Calculated properties

When MoIn4 (#229) is calculated with TM, the electronic density of states near the Fermi level (within about 0.2 eV) is 0.090 states/eV per atom.
We ran PBEsol on Ru2GeGa (#123) and found that its electronic density of states near the Fermi level (within about 0.2 eV) is 0.569 states/eV per atom, its Fermi-surface average of vF is 4.729 10⁵ m/s, its polycrystalline shear modulus in the Voigt-Reuss-Hill approximation is 84.75 GPa, its VRH-averaged elastic modulus E is 226.6 GPa, its elastic constant C11 is 388.9 GPa and its elastic constant C12 is 155.4 GPa.
When Ti4ZnInN2 (#187) (-1% uniaxial strain along [1-100]) is calculated with r²SCAN, the electronic density of states near the Fermi level (within about 0.2 eV) is 0.461 states/eV per atom, the strain energy is 1.010 meV per atom and the σ (uniaxial, tension positive) is -2.579 GPa.
We ran r²SCAN on HgInSe (#187) (on the lattice of HgAlSe) and found that its electronic density of states near the Fermi level (within about 0.2 eV) is 0.099 states/eV per atom.
We ran r²SCAN+SOC on HfNbN2 (Pmmn) and found that its electronic density of states near the Fermi level (within about 0.2 eV) is 0.310 states/eV per atom.
When TiSeTe (P63mc) is calculated with r²SCAN+D3(BJ), the electronic density of states near the Fermi level (within about 0.2 eV) is 0.390 states/eV per atom.
When TaNb2C2 (#166) is calculated with r²SCAN, the electronic density of states near the Fermi level (within about 0.2 eV) is 0.337 states/eV per atom, the directionally averaged bare plasma frequency is 5.054 eV, the in-plane Drude plasma frequency is 4.550 eV, the bare c-axis plasma frequency ωp,c is 5.934 eV, the mean ρ0 × λ over crystal directions is 12.90 10⁻¹⁶ Ω m² and the in-plane ρλ product is 15.27 10⁻¹⁶ Ω m².
When Ag2ZnCd (I-4m2) is calculated with LDA, the electronic density of states near the Fermi level (within about 0.2 eV) is 0.241 states/eV per atom and the Fermi-surface average of vF is 12.67 10⁵ m/s.
When ZnAu2Al (#123) is calculated with rMS-RPBEl, the electronic density of states near the Fermi level (within about 0.2 eV) is 0.224 states/eV per atom and the Fermi-surface average of vF is 13.08 10⁵ m/s.
We ran PBEsol on Nb2AlC (R-3m) (+1.5% biaxial strain in the (0001) plane) and found that its electronic density of states near the Fermi level (within about 0.2 eV) is 0.506 states/eV per atom, its Fermi-surface average of vF is 4.338 10⁵ m/s, its strain energy is 6.491 meV per atom and its direction-averaged in-plane stress σip (positive for tension) is 4.830 GPa.
When BaMgPdCd (#160) is calculated with r²SCAN+SOC, the electronic density of states near the Fermi level (within about 0.2 eV) is 0.594 states/eV per atom and the Fermi-surface average of vF is 5.244 10⁵ m/s.
When PtNiCuAl3 (#38) is calculated with r²SCAN+rVV10, the electronic density of states near the Fermi level (within about 0.2 eV) is 0.302 states/eV per atom.
When Ta2V2WCr (#99) is calculated with PBEsol, the electronic density of states near the Fermi level (within about 0.2 eV) is 1.117 states/eV per atom.
When FePdP (#129) is calculated with PBEsol, the electronic density of states near the Fermi level (within about 0.2 eV) is 0.979 states/eV per atom, the polycrystalline shear modulus in the Voigt-Reuss-Hill approximation is 60.28 GPa, the VRH-averaged elastic modulus E is 164.8 GPa, the elastic constant C11 is 288.2 GPa, the elastic constant C12 is 130.0 GPa and the elastic constant C13 is 175.2 GPa.
When BaTiAs2 (#194) (+3.6% biaxial strain in the (0001) plane, other dimensions held) is calculated with vdW-DF3-opt2, the electronic density of states near the Fermi level (within about 0.2 eV) is 0.337 states/eV per atom.
When ZrTi3Si4 (Cm) (-1% uniaxial strain along [100]) is calculated with HSE06, the electronic density of states near the Fermi level (within about 0.2 eV) is 0.243 states/eV per atom, the strain energy is 0.934 meV per atom and the σ (uniaxial, tension positive) is -1.797 GPa.